DFT results

S7Ta2TeW2 (P1, #1), neutral vacancy on the W sublattice (VW) (5-fold site), 24-atom cell, chemical potentials of the pure elements; r2SCAN+D3(BJ); defect formation enthalpy ΔH_f 3.6 eV
La3Rh2Pt7 (C2/m), neutral Xe interstitial, 36-atom cell, from the pure elements; DFT-r2SCAN; defect formation enthalpy ΔH_f 8.0 eV
MgSbSn (P1, #1), neutral Mg antisite on the Sn site (MgSn) (site 2 of 2), 24-atom cell, chemical potentials of the pure elements; SevenNet-0 (machine-learned potential) (remark: doubtful); defect formation enthalpy ΔH_f 0.1 eV
Ni2SnY5 (Fmmm, #69), neutral vacancy on the Sn sublattice (VSn), 32-atom cell, chemical potentials of the pure elements; DFT-HSE06 (remark: doubtful: it includes the strain energy of another functional's geometry); defect formation enthalpy ΔH_f 2.9 eV
NbNi2Sn (Fm-3m), neutral Ni vacancy, 32-atom cell, from the pure elements; DFT-r2SCAN; defect formation enthalpy ΔH_f 0.4 eV
AlHf3Mn8 (P3m1, #156), neutral vacancy on the Hf sublattice (VHf) (next to 4 Hf and 12 Mn), 36-atom cell, chemical potentials of the pure elements; DFT-PBEsol; defect formation enthalpy ΔH_f 3.9 eV
BiSc4Se3 (Pmmm, #47), neutral Bi antisite on the Sc site (BiSc) (site 3 of 3), 32-atom cell, chemical potentials of the pure elements; r2SCAN+SOC (remark: doubtful: it includes the strain energy of another functional's geometry); defect formation enthalpy ΔH_f 4.3 eV
Au5SnY6 (Cmmm, #65), neutral Sn antisite on the Au site (SnAu) (site 2 of 3), 36-atom cell, chemical potentials of the pure elements; rev-vdW-DF2 (remark: doubtful: it includes the strain energy of another functional's geometry); defect formation enthalpy ΔH_f 0.7 eV